Computed values

Compound	Case	Functional	Remark	log10 rate constant (cm3 molecule-1 s-1, 100 °C, high-P limit)	log10 rate constant (cm3 molecule-1 s-1, 200 °C, high-P limit)	log10 rate constant (cm3 molecule-1 s-1, 300 °C, high-P limit)	log10 rate constant (cm3 molecule-1 s-1, 400 °C, high-P limit)
exchange reaction B(CH2CH3)2(CH3)(g) + Zn(C2H5)2(g) → B(CH2CH3)3(g) + Zn(C2H5)(CH3)(g)	-	transition-state theory with Eckart tunneling on r2SCAN-D4//ωB97X-D3(BJ)	not checked against measurements	-18.7	-18.3	-18.0	-17.7
gas-phase protolysis Ru(EtCp)(dmpd) + HCOOH → Ru(HCOO)(dmpd) + EtCpH	EtCpH: 1-ethylcyclopentadiene, dmpd: 2,4-dimethylpentadienyl	transition-state theory with Eckart tunneling on r2SCAN-D4//ωB97X-D3(BJ)	the same calculation in ωB97M-V missed its lab check on rates	-33.9	-29.9	-27.2	-25.3
the gas-phase abstraction Si(CH3)4 + H → Si(CH2)(CH3)3 + H2	-	transition-state theory with Eckart tunneling on ωB97M-V//ωB97X-D3(BJ)	-	-14.8	-13.8	-13.1	-12.6
gas-phase reaction SiH3N(CH3)2 + CH3SH → SiH3SCH3 + HN(CH3)2	-	transition-state theory with Eckart tunneling on r2SCAN-D4//ωB97X-D3(BJ)	the same calculation in ωB97M-V missed its lab check on rates; part of the path wasn't followed, so the barrier may be higher	-21.9	-20.4	-19.4	-18.6
the gas-phase ligand exchange SiCl(CH3)3 + GeH4 → SiH(CH3)3 + GeH3Cl	-	transition-state theory with Eckart tunneling on PW6B95-D3(BJ)//ωB97X-D3(BJ)	not checked against measurements	-41.5	-35.5	-31.5	-28.7
exchange reaction SiH2I2(g) + Al(CH3)2Cl(g) → SiHClI2(g) + AlH(CH3)2(g)	-	transition-state theory with Eckart tunneling on PBE0-D3(BJ)//ωB97X-D3(BJ)	not checked against measurements	-24.6	-22.6	-21.3	-20.3
gas-phase ligand exchange Rh(C2H4)2(acac) + SiH3N(CH3)2 → Rh(N(CH3)2)(C2H4)2 + SiH3OC(CH3)(CHC(CH3)(O))	acac: acetylacetonate	transition-state theory with Eckart tunneling on r2SCAN-D4//ωB97X-D3(BJ)	not checked against measurements; in ωB97M-V at 300 °C it's limited by the products' separation, so only an upper bound	-29.9	-25.3	-23.0	-22.0
gas-phase protolysis MoH2(EtCp)2 + CH3OH → MoH2(CH3O)(EtCp) + EtCpH	EtCpH: 1-ethylcyclopentadiene	transition-state theory with Eckart tunneling on r2SCAN-D4//ωB97X-D3(BJ)	the same calculation in ωB97M-V missed its lab check on rates; part of the path wasn't followed, so the barrier may be higher	-32.7	-29.0	-26.6	-24.8
exchange reaction Al(C2H5)2Cl(g) + Zn(C2H5)2(g) → Al(C2H5)3(g) + Zn(C2H5)Cl(g)	-	transition-state theory with Eckart tunneling on ωB97M-V//ωB97X-D3(BJ)	not checked against measurements; overstated, as the saddle lies below the reactants	-14.3	-14.6	-14.8	-14.9
exchange reaction ZrHCl3(g) + SiH4(g) → ZrH2Cl2(g) + SiH3Cl(g)	-	transition-state theory with Eckart tunneling on PBE0-D3(BJ)//ωB97X-D3(BJ)	not checked against measurements	-26.5	-23.6	-21.8	-20.5
the gas-phase ligand exchange Cu(acac)2 + Al(C2H5)3 → Cu(C2H5)(acac) + Al(C2H5)2(acac)	acac: acetylacetonate	transition-state theory with Eckart tunneling on r2SCAN-D4//ωB97X-D3(BJ)	not checked against measurements; a far lower saddle may exist; overstated, as the saddle lies below the reactants	-14.7	-15.2	-15.4	-15.5
gas-phase reaction MoO(CH3O)2Cl2 + CH3OH → MoO(CH3O)3Cl + HCl	-	transition-state theory with Eckart tunneling on r2SCAN-D4//ωB97X-D3(BJ)	the same calculation in ωB97M-V missed its lab check on rates	-13.0	-13.3	-13.5	-13.6
gas-phase abstraction pathway from Al(CH3)2Cl + O to Al(CH2)(CH3)Cl + OH	-	transition-state theory with Eckart tunneling on PW6B95-D3(BJ)//ωB97X-D3(BJ)	in ωB97M-V at 300 °C it's limited by collisions, so only an upper bound; overstated, as the saddle lies below the reactants; the pair may be trapped as a complex	-9.2	-9.2	-9.1	-9.1
gas-phase reaction ZrF4 + HBr → ZrBrF3 + HF	-	transition-state theory with Eckart tunneling on r2SCAN-D4//ωB97X-D3(BJ)	the same calculation in ωB97M-V missed its lab check on rates	-13.7	-13.4	-13.3	-13.1
gas-phase reaction GeCl2I2 + HI → GeClI3 + HCl	-	transition-state theory with Eckart tunneling on ωB97M-V//ωB97X-D3(BJ)	this method missed its lab check on rates	-33.7	-29.5	-26.7	-24.8
gas-phase reaction Ru(C2H5)Cp(CO)2 + Si(CH3)(OSiH3)3 → Ru(C2H5)(CH3)(CO)2 + Si(OSiH3)3(cyclo[CHCHCHCHCH])	second reactant: a molecular model of a methyl; surface modeled: a low-k organosilicate	transition-state theory with Eckart tunneling on PW6B95-D3(BJ)//ωB97X-D3(BJ)	not checked against measurements; another of the model's groups binds in the highest saddle, which may lie too low; part of the path wasn't followed, so the barrier may be higher	-53.9	-46.2	-41.1	-37.5
the gas-phase protolysis Ta(CH3)3(OH)Cl + H2O → Ta(CH3)3(OH)2 + HCl	-	transition-state theory with Eckart tunneling on ωB97M-V//ωB97X-D3(BJ)	this method missed its lab check on rates	-18.1	-17.1	-16.4	-15.8
gas-phase reaction Ta(CH3)2Cl3 + HCl → Ta(CH3)Cl4 + CH4	-	transition-state theory with Eckart tunneling on PBE0-D3(BJ)//ωB97X-D3(BJ)	the same calculation in ωB97M-V missed its lab check on rates	-17.2	-16.4	-15.9	-15.5
the gas-phase ligand exchange NbH2F3 + SiH4 → NbH3F2 + SiH3F	-	transition-state theory with Eckart tunneling on PBE0-D3(BJ)//ωB97X-D3(BJ)	not checked against measurements	-18.6	-17.4	-16.7	-16.1
gas-phase reaction Ru(cyclo[CHCHCHCHN])(EtCp) + SiH(OSiH3)3 → RuH(cyclo[CHCHCHCHN]) + Si(OSiH3)3(cyclo[C(CH2CH3)CHCHCHCH])	second reactant: a molecular model of a hydride; surface modeled: silica	transition-state theory with Eckart tunneling on PW6B95-D3(BJ)//ωB97X-D3(BJ)	not checked against measurements; in ωB97M-V at 300 °C it's limited by the products' separation, so only an upper bound	-57.1	-46.9	-40.2	-35.5
the gas-phase protolysis Si(CH3)(OH)3 + H2O → Si(OH)4 + CH4	-	transition-state theory with Eckart tunneling on PW6B95-D3(BJ)//ωB97X-D3(BJ)	the same calculation in ωB97M-V missed its lab check on rates	-36.6	-32.2	-29.2	-27.1
the gas-phase silylation MoF5 + SiH2Cl2 → Mo(SiHCl2)F4 + HF	-	transition-state theory with Eckart tunneling on ωB97M-V//ωB97X-D3(BJ)	not checked against measurements	-36.2	-31.7	-28.7	-26.6
gas-phase reaction CpTa(CO)4 + N2H4 → Ta(NH2NH)(CO)4 + C5H6	-	transition-state theory with Eckart tunneling on r2SCAN-D4//ωB97X-D3(BJ)	the same calculation in ωB97M-V missed its lab check on rates	-28.9	-26.0	-24.1	-22.7
the gas-phase protolysis Hf(CH3O)3(OH) + H2O → Hf(CH3O)2(OH)2 + CH3OH	-	transition-state theory with Eckart tunneling on PW6B95-D3(BJ)//ωB97X-D3(BJ)	the same calculation in ωB97M-V missed its lab check on rates; overstated, as the saddle lies below the reactants	-13.6	-13.6	-13.6	-13.5